First-principles data

Formula & Space group & System & Theory & Remark & Result \\
\hline
Mo2SSe3 & P3m1 & neutral Se-on-S antisite, 24-atom cell & PBE+D3(BJ) & - & mean outward relaxation of the nearest neighbours around the defect 0.027 Å; maximum host-atom displacement Δr_max 0.027 Å \\
(001)-oriented C49 titanium disilicide surface & Cmcm, #63 & 8.9 Å thick & BLYP & - & mean density of states in a window of roughly ±0.2 eV centred on EF 0.368 states/eV per atom \\
cubic V6FeNi & Pm-3, #200 & - & PBEsol & - & unit-cell edge length a 4.597 Å; density 7.184 g/cm^3; mean NN distance 2.350 Å; average nearest-neighbor distance around Fe (CN = 12) 2.565 Å \\
orthorhombic In4PAs3 & Pmm2, #25 & - & GFN1-xTB (tight binding) & - & mean atomic volume 27.7 Å³ per atom \\
(100)-oriented tetragonal SnSi2Ge3 surface & I-4m2, #119 & H-passivated thin film, t = 4.0 Å & PBEsol & - & ionization potential (IP) 4.67 eV \\
monoclinic MgZnCdO3 & Cm, #8 & - & r²SCAN & - & electron effective mass 0.21 m_e \\
(001)-oriented monoclinic PtPdSe2S2 surface & P21/c, #14 & 11.3 Å thick & LDA & - & mean NN distance 2.266 Å; slab thickness d between the centres of the outermost atoms 10.54 Å; minimum interatomic distance 2.108 Å \\
tetragonal YSc2InN4 & I-4m2, #119 & neutral Sc monovacancy (site 1 of 2), 40-atom simulation cell, -0.75% equibiaxial strain parallel to (001) & r²SCAN & doubtful: the moment doesn't fit the electron count, so bands are partly filled on this k-mesh & theoretical largest eigenvalue gap in the neighborhood of the Fermi level 1.319 eV; theoretical E_gap (HOMO-LUMO) 0.000 eV \\